Calculated properties

Formula & Space group & System & Method & Electron affinity χ [eV] \\
\hline
trigonal RaSb$_2$O$_6$ & No. 162 & (10$\bar{1}$1) surface plane, thickness t = 11.0 Å & LDA & 4.59 \\
orthorhombic CrOCl & No. 59 & free-standing 2D crystal, 2 ML & r²SCAN & 4.94 \\
CaZrP$_2$ & - & thin (11$\bar{2}$0)-oriented layer, approximately 9 Å thick, indexed in the ordered unit cell, with Mg on the outermost Ca sites & HSE12s+SOC & 4.43 \\
monoclinic ordered In$_{0.5}$Ga$_{0.5}$S$_{0.5}$Se$_{0.5}$ & No. 8 & free-standing 2D crystal, number of layers: 1 & rev-vdW-DF2 & 3.90 \\
Rb2NiCl5 & I4mm & (100) surface, 7.0 Å film & r2SCAN+rVV10 & 5.88 \\
monoclinic Sc$_2$In$_3$GaN$_6$ & No. 12 & (100) surface plane, thickness t = 9.6 Å & HISS+SOC & 3.95 \\
SrZnO2 & P3121 & (10-10) surface, 11.4 Å film & LDA & 2.01 \\
hexagonal CaAuAs & No. 186 & (11$\bar{2}$0) surface plane, thickness t = 8.8 Å & PBEsol & 3.67 \\
tetragonal Rb$_2$NiH$_4$ & No. 139 & (100) surface plane, thickness t = 8.8 Å & HSE06 & 1.73 \\
CuB2C8N8 & C2/m & sheet, 2 layers & HSE06+D3 & 6.26 \\
orthorhombic Ag$_3$PSe$_4$ & No. 31 & (100) surface plane, thickness t = 15.7 Å & LDA & 4.80 \\
orthorhombic Rb$_2$Pd$_3$S$_4$ & No. 70 & (010) surface plane, thickness t = 5.4 Å & HSE03 & 3.32 \\